DFT results

Calculations on germanium Ge-Ge bond oxidation (aqueous, oxidizer H$_{2}$O$_{2}$, cluster model GeH$_{2}$F-GeH$_{3}$) (stepwise oxidation mechanism, 3 additional explicit waters, etchant concentration 1 mol/L) with PBE0-D3(BJ)/SMD//B3LYP-D4 (remark: this method missed its lab check) yield a Gibbs free energy of association of the separated reactants into the reactant complex at 25 °C of 27.2 kJ mol⁻¹, a Gibbs free energy change for forming the intermediate adduct from the separated reactants at 25 °C of 66.8 kJ mol⁻¹, a Gibbs energy of the second transition state relative to the separated reactants (2 Ge-O bonds form, Ge-Ge breaks and O-O breaks, 25 °C) of 117.4 kJ/mol and a Gibbs free energy change from the separated reactants to the product complex at 25 °C of -329.9 kJ mol⁻¹. With r2SCAN-D4/SMD//B3LYP-D4, we obtain for the oxidative attack of H$_{2}$O$_{2}$ on the Ge–Ge bond of the SiGe model cluster Ge(GeH$_{3}$)(SiH$_{3}$)(OH)-GeH$_{3}$ in aqueous solution (stepwise oxidation mechanism, 3 additional explicit waters, etchant concentration 1 mol/L) (remark: this method missed its lab check) a Gibbs free energy of association of the separated reactants into the reactant complex at 25 °C of 17.2 kJ mol⁻¹, a Gibbs free energy change for forming the intermediate adduct from the separated reactants at 25 °C of 99.2 kJ mol⁻¹, a G$_{rel}$ of TS2 (Ge–O formation + Ge–Ge scission + O–O scission + H transfer, 25 °C, zero at isolated reactants) of 104.0 kJ mol⁻¹ and a Gibbs free energy change from the separated reactants to the product complex at 25 °C of -346.1 kJ mol⁻¹. With LC-ωPBE-D3(BJ)/SMD//B3LYP-D4, we obtain for the aqueous cleavage of the Si-O bond of SiF3-OSiF3 (a cluster model of SiO2) by water (3 further explicit waters, in pure water, associative path) (remark: this method missed its lab check) a Gibbs free energy of association of the separated reactants into the reactant complex at 25 °C of 21.0 kJ mol⁻¹, a free energy of the Si–O bond-forming transition state TS1 relative to the isolated reactants at 25 °C of 23.9 kJ mol⁻¹, a G(first intermediate, adduct) − G(separated reactants) at 25 °C of -10.8 kJ mol⁻¹, a second-intermediate free energy referenced to the free reactants (adduct, 25 °C) of -11.2 kJ mol⁻¹, a Gibbs energy of the third activated complex (breaking of the Si-O bond and transfer of H) minus that of the separated reactants at 25 °C of 15.1 kJ mol⁻¹ and a Gibbs free energy change from the separated reactants to the product complex at 25 °C of -3.1 kJ mol⁻¹. Calculations on Hf–N bond breaking by HF$_{2}$⁻(aq) in the Hf(OH)$_{3}$-NH$_{2}$ cluster model of an oxidized Hf nitride surface (explicit solvation by 3 further H2O, 1 mol dm⁻³ etchant, mechanism in which the metal first coordinates the new ligand) with ωB97M-V/C-PCM//B3LYP-D4 (remark: this method missed its lab check; includes the metal's uptake of water; the metal may hold too few waters) yield a Gibbs free energy of association of the separated reactants into the reactant complex at 25 °C of -152.3 kJ mol⁻¹, a free energy of the Hf–F bond-forming transition state TS1 relative to the isolated reactants at 25 °C of -116.2 kJ mol⁻¹, a G$_{rel}$ of the 1st intermediate (intact bond, new metal-bound group other than H2O, T = 25 °C, referenced to separated reactants) of -198.0 kJ mol⁻¹, a ΔG of TS2 vs. separated reactants (Hf–F formation, 25 °C) of -136.0 kJ mol⁻¹, a second-intermediate free energy referenced to the free reactants (bond not yet broken, entering group other than water bonded to the metal, 25 °C) of -238.1 kJ mol⁻¹ and a free energy at 25 °C of the third activated complex (cleavage of the Hf-N bond) with the separated reactants taken as zero of -173.2 kJ mol⁻¹. With ωB97M-V/C-PCM//B3LYP-D4, we obtain for the aqueous cleavage of the Si-O bond of Si(CH3)-O at a corner of the cage Si4O6, whose other corners bear H (a cluster model of a low-k organosilicate) by HF with H3O⁺ (explicit solvation by 3 extra waters, 1 molar etchant in preassociated form, associative channel) (remark: this method missed its lab check) a Gibbs free energy of association of the separated reactants into the reactant complex at 25 °C of 38.4 kJ mol⁻¹, a Gibbs free energy change for forming the intermediate adduct from the separated reactants at 25 °C of 84.5 kJ mol⁻¹, a Gibbs free energy of TS2 (Si–O bond cleavage with 2 H transfers) relative to the separated reactants at 25 °C of 92.8 kJ mol⁻¹ and a Gibbs free energy change from the separated reactants to the product complex at 25 °C of -50.5 kJ mol⁻¹. With PBE0-D3(BJ)/SMD//B3LYP-D4, we obtain for the In-P bond-breaking step in wet etching of InP (modeled by the In(OH)$_{2}$(H$_{2}$O)-PH$_{2}$ cluster) by liquid water (microsolvated by 3 additional waters, hydrolysis in pure water) (remark: this method missed its lab check; includes the metal's uptake of water; the metal may hold too few waters) a Gibbs free energy of association of the separated reactants into the reactant complex at 25 °C of -6.9 kJ mol⁻¹, a Gibbs energy at 25 °C of the hydrogen-transfer transition state TS1 with respect to the infinitely separated reactants of 67.5 kJ mol⁻¹, a ΔG(intermediate) vs. separated reactants (bond intact, no new ligand on the metal except H2O, 25 °C) of 33.9 kJ mol⁻¹ and a Gibbs free energy change from the separated reactants to the product complex at 25 °C of 32.0 kJ mol⁻¹. With ωB97M-V/C-PCM//B3LYP-D4, we obtain for the hydrolysis of the Si–Cl bond in SiH$_{2}$(SiH$_{3}$)–Cl (a cluster model of halogen-etched silicon) in aqueous solution (associative pathway in pure water, 3 extra explicit H2O) (remark: this method missed its lab check) a Gibbs free energy of association of the separated reactants into the reactant complex at 25 °C of 18.9 kJ mol⁻¹, a Gibbs free energy change for forming the intermediate adduct from the separated reactants at 25 °C of 15.7 kJ mol⁻¹, a Gibbs free energy of TS2 (Si–Cl bond cleavage with 2 H transfers) relative to the separated reactants at 25 °C of 22.9 kJ mol⁻¹ and a Gibbs free energy change from the separated reactants to the product complex at 25 °C of 5.8 kJ mol⁻¹. With ωB97M-V/SMD//B3LYP-D4, we obtain for the combined attack of HF and H$_{3}$O⁺ on a GeH$_{2}$(SiH$_{3}$)-SiH$_{3}$ cluster representing SiGe with Ge–Si bond rupture in aqueous medium (3 extra explicit H2O, [preassociated etchant] = 1 M, direct route, no adduct) (remark: this method missed its lab check) a Gibbs free energy of association of the separated reactants into the reactant complex at 25 °C of 32.5 kJ mol⁻¹, a relative free energy of the first TS at 25 °C (Ge–F formation, Ge–Si rupture and H transfer, separated reactants taken as zero) of 239.2 kJ mol⁻¹, a ΔG(INT) relative to isolated reactants (bond cleaved, new group on central atom, T = 25 °C) of 234.0 kJ mol⁻¹, a ΔG of TS2 vs. separated reactants (H transfer, 25 °C) of 236.4 kJ mol⁻¹ and a Gibbs free energy change from the separated reactants to the product complex at 25 °C of 12.8 kJ mol⁻¹. With DLPNO-CCSD(T)/CBS//B3LYP-D4 plus ωB97M-V/SMD solvation, we obtain for the splitting of the silicon–hydrogen bond of SiH$_{2}$(GeH$_{3}$)–H (a cluster mimicking SiGe) by HF dissolved in water (3 added explicit waters, c(etchant) = 1 mol/L, along the associative path) (remark: this method missed its lab check) a Gibbs free energy of association of the separated reactants into the reactant complex at 25 °C of 28.6 kJ mol⁻¹, a Gibbs free energy change for forming the intermediate adduct from the separated reactants at 25 °C of 86.8 kJ mol⁻¹, a G$_{rel}$ of the second TS (Si–H bond rupture with H transfer, 25 °C, zero at the isolated reactants) of 93.4 kJ mol⁻¹ and a Gibbs free energy change from the separated reactants to the product complex at 25 °C of -34.8 kJ mol⁻¹. With LC-ωPBE-D3(BJ)/SMD//B3LYP-D4, we obtain for aqueous-phase, H$_{2}$PO$_{4}$⁻-mediated Si–N hydrolysis of the SiN_x cluster model Si(NH$_{2}$)$_{3}$-N(SiH$_{3}$)$_{2}$ (3 added explicit waters, c(etchant) = 1 mol/L, along the associative path) (remark: this method missed its lab check) a Gibbs free energy of association of the separated reactants into the reactant complex at 25 °C of 16.8 kJ mol⁻¹, a free energy of the Si–O bond-forming transition state TS1 relative to the isolated reactants at 25 °C of 45.2 kJ mol⁻¹, a G(first intermediate, adduct) − G(separated reactants) at 25 °C of 8.6 kJ mol⁻¹, a second-intermediate free energy referenced to the free reactants (adduct, 25 °C) of -3.8 kJ mol⁻¹, a free energy of the H-transfer transition state TS3 relative to the isolated reactants at 25 °C of 15.8 kJ mol⁻¹ and a free energy of adduct intermediate IM3 with respect to the isolated reactants at 25 °C of 14.7 kJ mol⁻¹. With ωB97M-V/SMD//B3LYP-D4, we obtain for aqueous-phase scission of the silicon–oxygen bond in Si(OSiH$_{3}$)$_{3}$-OH (a molecular model for SiO$_{2}$) by the HF$_{2}$⁻ ion (3 added explicit waters, c(etchant) = 1 mol/L, along the associative path) (remark: this method missed its lab check) a Gibbs free energy of association of the separated reactants into the reactant complex at 25 °C of 22.9 kJ mol⁻¹, a Gibbs free energy of the first transition state (Si-F bond formation and 2 H transfers) relative to the separated reactants at 25 °C of 46.6 kJ mol⁻¹, a G(first intermediate, adduct) − G(separated reactants) at 25 °C of 30.3 kJ mol⁻¹, a G$_{rel}$ of the 2nd TS (2 H transfers, T = 25 °C, zero at isolated reactants) of 46.0 kJ mol⁻¹, a second-intermediate free energy referenced to the free reactants (adduct, 25 °C) of 33.4 kJ mol⁻¹ and a free energy at 25 °C of the third activated complex (cleavage of the Si-O bond) with the separated reactants taken as zero of 45.3 kJ mol⁻¹. Calculations on the aqueous cleavage of the Si-Si bond of Si(SiH3)2(OH)-SiH3 (a cluster model of silicon) by HF with acetic acid (3 further explicit waters, etchant at 1 mol/L, its parts already together, associative path) with LC-ωPBE-D3(BJ)/SMD//B3LYP-D4 (remark: this method missed its lab check) yield a Gibbs free energy of association of the separated reactants into the reactant complex at 25 °C of 22.4 kJ mol⁻¹, a free energy of the Si–F bond-forming transition state TS1 relative to the isolated reactants at 25 °C of 70.3 kJ mol⁻¹, a Gibbs free energy change for forming the intermediate adduct from the separated reactants at 25 °C of 64.3 kJ mol⁻¹, a G$_{rel}$(TS2) for Si-Si scission and H transfer (T = 25 °C, isolated reactants = 0) of 101.4 kJ mol⁻¹ and a Gibbs free energy change from the separated reactants to the product complex at 25 °C of -71.1 kJ mol⁻¹.